film of a-Zr$_{0.9}$Zn$_{0.1}$O$_{1.9}$ on GaN by DFT-r2SCAN (remark: a learned potential made the glass) => dielectric layer mass density 5.261 g/cm3, high-frequency dielectric constant of the insulator 4.456
amorphous Si0.6Sn0.4O2 on GaN by DFT-r2SCAN (remark: a learned potential made the glass) => dielectric layer mass density 3.423 g/cm3, high-frequency dielectric constant of the insulator 2.550